At the HSE06 level, the (Ca(Al) + Mg(Al)) complex in alpha-Al₂O₃ [#167] (lowest-energy structure taken separately for each charge) (remark: the supercell may bias an open shell's anisotropy; not checked against measurements) shows a defect level E(0/-1) − Ev, hydrostatic strain with ΔV/V₀ = -1.5% of 1.229 eV, a defect level E(0/-1) − Ev, hydrostatic strain with ΔV/V₀ = +1.5% of 1.310 eV, a (0/-1) charge transition level above the VBM at -2% biaxial strain in the (001) plane of 1.206 eV, a (0/-1) charge transition level above the VBM at +2% biaxial strain in the (001) plane of 1.154 eV, a defect level E(0/-1) − Ev in the most stable orientation, uniaxially stressed along [100] to -1% strain of 1.269 eV and a defect level E(0/-1) − Ev in the most stable orientation, uniaxially stressed along [100] to +1% strain of 1.256 eV.

At the HSE06 level, Sc on Al's site next to Si on Al's site in wurtzite AlN [P63mc] (in its lowest form at each charge) (remark: not checked against measurements) shows a defect level E(+1/0) − Ev, hydrostatic strain with ΔV/V₀ = -1.5% of 5.154 eV, a defect level E(+1/0) − Ev, hydrostatic strain with ΔV/V₀ = +1.5% of 5.067 eV, a (+1/0) charge transition level above the VBM at -2% biaxial strain in the (001) plane of 5.299 eV, a (+1/0) charge transition level above the VBM at +2% biaxial strain in the (001) plane of 4.872 eV, a defect level E(+1/0) − Ev in the most stable orientation, uniaxially stressed along [100] to -1% strain of 5.147 eV and a defect level E(+1/0) − Ev in the most stable orientation, uniaxially stressed along [100] to +1% strain of 5.080 eV.

At the HSE06 level, the Cr(Ga) defect in GaP (lowest-energy structure taken separately for each charge) (remark: not checked against measurements) shows a defect level E(0/-1) − Ev, hydrostatic strain with ΔV/V₀ = -1.5% of 0.957 eV, a defect level E(0/-1) − Ev, hydrostatic strain with ΔV/V₀ = +1.5% of 0.917 eV, a charge transition level ε(0/-1) relative to the VBM at -2% biaxial strain in the (001) plane, most favorable defect orientation of 0.924 eV, a charge transition level ε(0/-1) relative to the VBM at +2% biaxial strain in the (001) plane, most favorable defect orientation of 0.723 eV, a defect level E(0/-1) − Ev in the most stable orientation, uniaxially stressed along [110] to -1% strain of 0.880 eV and a defect level E(0/-1) − Ev in the most stable orientation, uniaxially stressed along [110] to +1% strain of 0.919 eV.

At the HSE06 level, Hf on Ge's site next to N on O's site in alpha-quartz GeO2 [P3121] (in its lowest form at each charge) (remark: the pair may not be bound; the supercell may bias an open shell's anisotropy; its two charges lie on unlike sites or axes; not checked against measurements) shows a defect level E(0/-1) − Ev, hydrostatic strain with ΔV/V₀ = -1.5% of 3.626 eV, a defect level E(0/-1) − Ev, hydrostatic strain with ΔV/V₀ = +1.5% of 3.619 eV, a (0/-1) charge transition level above the VBM at -2% biaxial strain in the (001) plane of 3.604 eV, a (0/-1) charge transition level above the VBM at +2% biaxial strain in the (001) plane of 3.607 eV, a defect level E(0/-1) − Ev in the most stable orientation, uniaxially stressed along [100] to -1% strain of 3.623 eV and a defect level E(0/-1) − Ev in the most stable orientation, uniaxially stressed along [100] to +1% strain of 3.616 eV.

According to HSE06, the (La(Hf) + Vac(O)) complex in orthorhombic HfO₂ [#29] (lowest-energy structure taken separately for each charge) (remark: the supercell may bias an open shell's anisotropy; not checked against measurements) has a defect level E(+1/0) − Ev, hydrostatic strain with ΔV/V₀ = -1.5% of 3.959 eV, a defect level E(+1/0) − Ev, hydrostatic strain with ΔV/V₀ = +1.5% of 3.952 eV, a (+1/0) charge transition level above the VBM at -2% biaxial strain in the (001) plane of 4.001 eV, a (+1/0) charge transition level above the VBM at +2% biaxial strain in the (001) plane of 3.923 eV, a Fermi level above EV at which the stable charge state changes between +1 and 0, at -1% strain under uniaxial stress along [100] of 3.927 eV and a Fermi level above EV at which the stable charge state changes between +1 and 0, at +1% strain under uniaxial stress along [100] of 3.978 eV.

According to HSE06, the (P(In) + Si(In)) complex in InP (lowest-energy structure taken separately for each charge) has a defect level E(+2/+1) − Ev, hydrostatic strain with ΔV/V₀ = -1.5% of 0.462 eV, a defect level E(+2/+1) − Ev, hydrostatic strain with ΔV/V₀ = +1.5% of 0.477 eV, a charge transition level ε(+2/+1) relative to the VBM at -2% biaxial strain in the (001) plane, most favorable defect orientation of 0.319 eV, a charge transition level ε(+2/+1) relative to the VBM at +2% biaxial strain in the (001) plane, most favorable defect orientation of 0.252 eV, a defect level E(+2/+1) − Ev in the most stable orientation, uniaxially stressed along [110] to -1% strain of 0.392 eV and a defect level E(+2/+1) − Ev in the most stable orientation, uniaxially stressed along [110] to +1% strain of 0.370 eV.

According to HSE06, the (Ge(C) + N(C)) complex in diamond (C) (lowest-energy structure taken separately for each charge) has a defect level E(+1/0) − Ev, hydrostatic strain with ΔV/V₀ = -1.5% of 3.748 eV, a defect level E(+1/0) − Ev, hydrostatic strain with ΔV/V₀ = +1.5% of 3.583 eV, a charge transition level ε(+1/0) relative to the VBM at -2% biaxial strain in the (001) plane, most favorable defect orientation of 3.484 eV, a charge transition level ε(+1/0) relative to the VBM at +2% biaxial strain in the (001) plane, most favorable defect orientation of 3.107 eV, a defect level E(+1/0) − Ev in the most stable orientation, uniaxially stressed along [110] to -1% strain of 3.605 eV and a defect level E(+1/0) − Ev in the most stable orientation, uniaxially stressed along [110] to +1% strain of 3.447 eV.

At the HSE06 level, Ca on Ga's site next to Cl on O's site in β-Ga2O3 [C2/m] (in its lowest form at each charge) (remark: the supercell may bias an open shell's anisotropy; not checked against measurements) shows a defect level E(+1/0) − Ev, hydrostatic strain with ΔV/V₀ = -1.5% of 0.467 eV, a defect level E(+1/0) − Ev, hydrostatic strain with ΔV/V₀ = +1.5% of 0.515 eV, a (+1/0) charge transition level above the VBM at -2% biaxial strain in the (001) plane of 0.479 eV, a (+1/0) charge transition level above the VBM at +2% biaxial strain in the (001) plane of 0.403 eV, a Fermi level above EV at which the stable charge state changes between +1 and 0, at -1% strain under uniaxial stress along [100] of 0.496 eV and a Fermi level above EV at which the stable charge state changes between +1 and 0, at +1% strain under uniaxial stress along [100] of 0.483 eV.

According to HSE06, the Sb(Y) defect in cubic Y₂O₃ [#206] (lowest-energy structure taken separately for each charge) (remark: not checked against measurements) has a defect level E(+2/0) − Ev, hydrostatic strain with ΔV/V₀ = -1.5% of 3.256 eV, a defect level E(+2/0) − Ev, hydrostatic strain with ΔV/V₀ = +1.5% of 3.100 eV, a charge transition level ε(+2/0) relative to the VBM at -2% biaxial strain in the (001) plane, most favorable defect orientation of 3.244 eV, a charge transition level ε(+2/0) relative to the VBM at +2% biaxial strain in the (001) plane, most favorable defect orientation of 3.011 eV, a defect level E(+2/0) − Ev in the most stable orientation, uniaxially stressed along [110] to -1% strain of 3.198 eV and a defect level E(+2/0) − Ev in the most stable orientation, uniaxially stressed along [110] to +1% strain of 3.152 eV.

At the HSE06 level, Al on Si's site next to N on O's site in α-quartz SiO2 [P3221] (in its lowest form at each charge) (remark: the pair may not be bound; the supercell may bias an open shell's anisotropy; not checked against measurements) shows a defect level E(0/-1) − Ev, hydrostatic strain with ΔV/V₀ = -1.5% of 3.108 eV, a defect level E(0/-1) − Ev, hydrostatic strain with ΔV/V₀ = +1.5% of 3.125 eV, a (0/-1) charge transition level above the VBM at -2% biaxial strain in the (001) plane of 3.106 eV, a (0/-1) charge transition level above the VBM at +2% biaxial strain in the (001) plane of 3.117 eV, a defect level E(0/-1) − Ev in the most stable orientation, uniaxially stressed along [100] to -1% strain of 3.127 eV and a defect level E(0/-1) − Ev in the most stable orientation, uniaxially stressed along [100] to +1% strain of 3.117 eV.

According to HSE06, Ni on Si's site in zinc-blende SiGe [F-43m] (an ordered alloy, in its lowest form at each charge) (remark: the same atoms are lower as another defect; the spin is unsure; not checked against measurements) has a defect level E(+1/0) − Ev, hydrostatic strain with ΔV/V₀ = -1.5% of 0.057 eV, a defect level E(+1/0) − Ev, hydrostatic strain with ΔV/V₀ = +1.5% of 0.050 eV, a charge transition level ε(+1/0) relative to the VBM at -2% biaxial strain in the (001) plane, most favorable defect orientation of 0.049 eV and a defect level E(+1/0) − Ev in the most stable orientation, uniaxially stressed along [110] to +1% strain of 0.029 eV.

According to HSE06, the (N(O) + Sc(Zr)) complex in m-ZrO₂ (lowest-energy structure taken separately for each charge) (remark: the pair may not be bound; the supercell may bias an open shell's anisotropy; its two charges lie on unlike sites or axes; not checked against measurements) has a defect level E(+1/-2) − Ev, hydrostatic strain with ΔV/V₀ = -1.5% of 2.196 eV, a defect level E(+1/-2) − Ev, hydrostatic strain with ΔV/V₀ = +1.5% of 2.178 eV, a (+1/-2) charge transition level above the VBM at -2% biaxial strain in the (001) plane of 2.296 eV, a (+1/-2) charge transition level above the VBM at +2% biaxial strain in the (001) plane of 2.143 eV, a Fermi level above EV at which the stable charge state changes between +1 and -2, at -1% strain under uniaxial stress along [100] of 2.206 eV and a Fermi level above EV at which the stable charge state changes between +1 and -2, at +1% strain under uniaxial stress along [100] of 2.159 eV.

At the HSE06 level, the Re(Zn) defect in ZnO (lowest-energy structure taken separately for each charge) (remark: not checked against measurements) shows a defect level E(+3/+2) − Ev, hydrostatic strain with ΔV/V₀ = -1.5% of 1.941 eV, a defect level E(+3/+2) − Ev, hydrostatic strain with ΔV/V₀ = +1.5% of 2.095 eV, a (+3/+2) charge transition level above the VBM at -2% biaxial strain in the (001) plane of 1.916 eV, a (+3/+2) charge transition level above the VBM at +2% biaxial strain in the (001) plane of 2.158 eV, a defect level E(+3/+2) − Ev in the most stable orientation, uniaxially stressed along [100] to -1% strain of 1.936 eV and a defect level E(+3/+2) − Ev in the most stable orientation, uniaxially stressed along [100] to +1% strain of 1.994 eV.

According to HSE06, the (Au(Si) + B(Si)) complex in Si (lowest-energy structure taken separately for each charge) (remark: the spin is unsure) has a defect level E(+1/0) − Ev, hydrostatic strain with ΔV/V₀ = -1.5% of 0.214 eV, a defect level E(+1/0) − Ev, hydrostatic strain with ΔV/V₀ = +1.5% of 0.236 eV, a defect level E(+1/0) − Ev in the most stable orientation, uniaxially stressed along [110] to -1% strain of 0.100 eV and a defect level E(+1/0) − Ev in the most stable orientation, uniaxially stressed along [110] to +1% strain of 0.174 eV.

According to HSE06, the (N(C) + Vac(Si)) complex in 3C-SiC [#216] (lowest-energy structure taken separately for each charge) (remark: the spin is unsure; not checked against measurements) has a defect level E(+1/0) − Ev, hydrostatic strain with ΔV/V₀ = -1.5% of 0.101 eV, a defect level E(+1/0) − Ev, hydrostatic strain with ΔV/V₀ = +1.5% of 0.098 eV, a charge transition level ε(+1/0) relative to the VBM at -2% biaxial strain in the (001) plane, most favorable defect orientation of 0.036 eV, a defect level E(+1/0) − Ev in the most stable orientation, uniaxially stressed along [110] to -1% strain of 0.035 eV and a defect level E(+1/0) − Ev in the most stable orientation, uniaxially stressed along [110] to +1% strain of 0.069 eV.

According to HSE06, interstitial Ni in zinc-blende GaAs [F-43m] (in its lowest form at each charge) has a defect level E(+1/0) − Ev, hydrostatic strain with ΔV/V₀ = -1.5% of 0.657 eV, a defect level E(+1/0) − Ev, hydrostatic strain with ΔV/V₀ = +1.5% of 0.664 eV, a charge transition level ε(+1/0) relative to the VBM at -2% biaxial strain in the (001) plane, most favorable defect orientation of 0.645 eV, a charge transition level ε(+1/0) relative to the VBM at +2% biaxial strain in the (001) plane, most favorable defect orientation of 0.586 eV, a defect level E(+1/0) − Ev in the most stable orientation, uniaxially stressed along [110] to -1% strain of 0.602 eV and a defect level E(+1/0) − Ev in the most stable orientation, uniaxially stressed along [110] to +1% strain of 0.632 eV.

According to HSE06, the (C(N) + Vac(O)) complex in sinoite (Si₂N₂O) (lowest-energy structure taken separately for each charge) (remark: the supercell may bias an open shell's anisotropy; not checked against measurements) has a defect level E(+1/0) − Ev, hydrostatic strain with ΔV/V₀ = -1.5% of 1.755 eV, a defect level E(+1/0) − Ev, hydrostatic strain with ΔV/V₀ = +1.5% of 2.118 eV, a (+1/0) charge transition level above the VBM at -2% biaxial strain in the (001) plane of 1.509 eV, a (+1/0) charge transition level above the VBM at +2% biaxial strain in the (001) plane of 2.541 eV, a Fermi level above EV at which the stable charge state changes between +1 and 0, at -1% strain under uniaxial stress along [100] of 1.838 eV and a Fermi level above EV at which the stable charge state changes between +1 and 0, at +1% strain under uniaxial stress along [100] of 2.027 eV.

According to HSE06, the (La(Hf) + N(O)) complex in HfZrO₄ [#7] (alloy with ordered site occupancies, energetically preferred defect structure taken separately for each charge) (remark: not checked against measurements) has a defect level E(+2/0) − Ev, hydrostatic strain with ΔV/V₀ = -1.5% of 1.919 eV, a defect level E(+2/0) − Ev, hydrostatic strain with ΔV/V₀ = +1.5% of 1.979 eV, a (+2/0) charge transition level above the VBM at -2% biaxial strain in the (001) plane of 1.783 eV, a (+2/0) charge transition level above the VBM at +2% biaxial strain in the (001) plane of 2.162 eV, a Fermi level above EV at which the stable charge state changes between +2 and 0, at -1% strain under uniaxial stress along [100] of 1.910 eV and a Fermi level above EV at which the stable charge state changes between +2 and 0, at +1% strain under uniaxial stress along [100] of 1.984 eV.

According to HSE06, Be on Al's site next to Be on Al's site in zinc-blende AlAs [F-43m] (in its lowest form at each charge) (remark: the pair may not be bound; not checked against measurements) has a defect level E(-1/-2) − Ev, hydrostatic strain with ΔV/V₀ = -1.5% of 0.420 eV, a defect level E(-1/-2) − Ev, hydrostatic strain with ΔV/V₀ = +1.5% of 0.432 eV, a charge transition level ε(-1/-2) relative to the VBM at -2% biaxial strain in the (001) plane, most favorable defect orientation of 0.423 eV, a defect level E(-1/-2) − Ev in the most stable orientation, uniaxially stressed along [110] to -1% strain of 0.401 eV and a defect level E(-1/-2) − Ev in the most stable orientation, uniaxially stressed along [110] to +1% strain of 0.407 eV.

According to HSE06, Tc on Ge's site in diamond-cubic Ge [Fd-3m] (in its lowest form at each charge) has a defect level E(0/-1) − Ev, hydrostatic strain with ΔV/V₀ = -1.5% of 0.102 eV, a defect level E(0/-1) − Ev, hydrostatic strain with ΔV/V₀ = +1.5% of 0.112 eV, a charge transition level ε(0/-1) relative to the VBM at -2% biaxial strain in the (001) plane, most favorable defect orientation of 0.026 eV, a defect level E(0/-1) − Ev in the most stable orientation, uniaxially stressed along [110] to -1% strain of 0.043 eV and a defect level E(0/-1) − Ev in the most stable orientation, uniaxially stressed along [110] to +1% strain of 0.069 eV.

At the HSE06 level, the (C(N) + S(N)) complex in cubic BN (lowest-energy structure taken separately for each charge) (remark: not checked against measurements) shows a defect level E(+1/0) − Ev, hydrostatic strain with ΔV/V₀ = -1.5% of 0.554 eV, a defect level E(+1/0) − Ev, hydrostatic strain with ΔV/V₀ = +1.5% of 0.558 eV, a charge transition level ε(+1/0) relative to the VBM at -2% biaxial strain in the (001) plane, most favorable defect orientation of 0.585 eV, a charge transition level ε(+1/0) relative to the VBM at +2% biaxial strain in the (001) plane, most favorable defect orientation of 0.449 eV, a defect level E(+1/0) − Ev in the most stable orientation, uniaxially stressed along [110] to -1% strain of 0.579 eV and a defect level E(+1/0) − Ev in the most stable orientation, uniaxially stressed along [110] to +1% strain of 0.522 eV.

At the HSE06 level, the (N(O) + Y(Zr)) complex in zircon (ZrSiO₄) (lowest-energy structure taken separately for each charge) (remark: the pair may not be bound; the supercell may bias an open shell's anisotropy; not checked against measurements) shows a defect level E(-1/-2) − Ev, hydrostatic strain with ΔV/V₀ = -1.5% of 3.010 eV, a defect level E(-1/-2) − Ev, hydrostatic strain with ΔV/V₀ = +1.5% of 2.943 eV, a (-1/-2) charge transition level above the VBM at -2% biaxial strain in the (001) plane of 2.964 eV, a (-1/-2) charge transition level above the VBM at +2% biaxial strain in the (001) plane of 2.963 eV, a defect level E(-1/-2) − Ev in the most stable orientation, uniaxially stressed along [100] to -1% strain of 2.996 eV and a defect level E(-1/-2) − Ev in the most stable orientation, uniaxially stressed along [100] to +1% strain of 2.995 eV.